CO2, (0001)-cut slab, about 8 Å thick, with S for the outermost O by HSE06@PBE => electron affinity χ 3.0 eV
(11-20) trigonal Cu2InGaO4 surface (space group P-3m1, trigonal), 4.8 Å film by PBE => electron affinity χ 4.4 eV
(11-20) 3R-CuInO2 surface, 8.4 Å film by r2SCAN => electron affinity χ 4.0 eV
(0001) beta-Ge3N4 surface (space group P63/m, hexagonal), 6.2 Å film by PBE => electron affinity χ 5.2 eV
2H-WSSe, 2D sheet, 2 layers by r2SCAN (remark: doubtful) => electron affinity χ 3.4 eV
(100) orthorhombic ordered Ge0.25Si0.75 surface (space group Pmn21, orthorhombic), 7.8 Å film, hydrogen-capped by HSE06@PBE => electron affinity χ 2.8 eV
Al2PAs (space group P3m1), (11-20) surface, 9.9 Å film by vdW-DF-C09 => electron affinity χ 3.8 eV
ScCl3 (space group R-3), sheet, 4 layers by PBE+D3(BJ) => electron affinity χ 4.3 eV
(10-10) hexagonal Na3Sb surface, 4.6 Å film by HSE06@PBE => electron affinity χ 2.3 eV [expt.: Na3Sb (hexagonal, P63/mmc): electron affinity = 2.5 eV (n-type photocathode)]
1T-SnSe2 (space group P-3m1, trigonal), 2D sheet, 4 layers by r2SCAN+rVV10 => electron affinity χ 5.3 eV [expt.: SnSe2 (P-3m1): electron affinity = 5.18 eV (n-type)]
LiInO2 (space group I41/amd), (001) surface, 4.8 Å film by PBE => electron affinity χ 4.6 eV
Sn4MgCd3O8, 2D sheet by PBEsol (remark: doubtful) => electron affinity χ 3.5 eV
(110) monoclinic CaV2O6 surface (space group C2/m, monoclinic), 13.8 Å film by PBE => electron affinity χ 4.8 eV
SnTe (space group R-3m), sheet, 3 layers by PBEsol => electron affinity χ 4.2 eV [expt.: SnTe (cubic, Fm-3m): electron affinity = 4.5 eV (298 K)]
alpha-GeTe (space group R3m), (11-20) surface, 16.6 Å film by PBE => electron affinity χ 4.0 eV [expt.: GeTe (R3m): electron affinity = 4.2 eV (2e+20 carriers per cm³, from Al-Al2O3-GeTe junction, tunnelling)]
zinc-blende CuCl (space group F-43m), (110) surface, 11.2 Å film by LDA => electron affinity χ 4.1 eV